First-principles data

HSE06 + spin-orbit coupling run on CuAuSe4 (P2_1/m), holes finished: highest power factor over relaxation time (with a coefficient of at least 100 microvolt per K, 600 K) = 15 ×10¹⁰ W/(m K² s)